Cd₂Pb₈Se₃STe₆ [Pm] was studied in SCAN0 (remark: doubtful: the cells may differ in a second way, such as a distortion that only some of them made, so their differences needn't come from the stated change), where its theoretical band gap equals 1.80 eV.
Hf₄Co₂Cu [R-3m] was studied in HSE06, where its theoretical band gap equals 0.00 eV.
Pb₂Sn₂MgS₅ [R3m] (external pressure of 6 GPa) was studied in HSE06, where its theoretical band gap equals 0.00 eV.
HfZrTaO₆ [I4mm] was studied in MVS, where its theoretical band gap equals 0.00 eV.
FeAu3F7 [Cmmm] was studied in PBEsol, where its theoretical band gap equals 0.00 eV.
Within HSE06, Cu2HgSiS2TeSe [P1] (-4.5% biaxial strain in the (001) plane) is found to have a theoretical band gap of 1.43 eV.
MnO3Cl [Cmc21] (at 2 GPa) was studied in mBJ, where its theoretical band gap equals 2.33 eV.
Within DSH, NaHS [Aem2] (at the lattice parameters of AgHS) is found to have a theoretical band gap of 6.04 eV.
Within HSE06, InB₃NP₃ [Pm] (at the lattice parameters of GaB₃NP₃) is found to have a theoretical band gap of 0.00 eV.
C₈H₂₀AsLiO₄ [C2/c] (external pressure of 6 GPa) was studied in GW (G₀W₀@r²SCAN), where its theoretical band gap equals 1.84 eV.
Within OFR2, TaAg [Pm-3m] (on the lattice of TaRu) is found to have a theoretical band gap of 0.00 eV.
anti-Ruddlesden–Popper Ca₄Bi₂O (+2.4% shear deformation between [001] and [100]) was studied in HSE06, where its theoretical band gap equals 1.45 eV.
Ba2WCuO6 [I4/mmm] (-1% biaxial strain in the (001) plane) was studied in r²SCAN, where its theoretical band gap equals 0.63 eV.
Ba2Pd6GaAs [R-3m] (-1.5% uniaxial strain along [0001], other dimensions held) was studied in r²SCAN, where its theoretical band gap equals 0.00 eV.
Within HSE06, ZnS [P3m1] is found to have a theoretical band gap of 3.41 eV. Experiment gives ZnS (cubic, F-43m) a band gap of 3.67 eV (298 K).
WMoCo₂ [P4/mmm] was studied in HSE06, where its theoretical band gap equals 0.00 eV.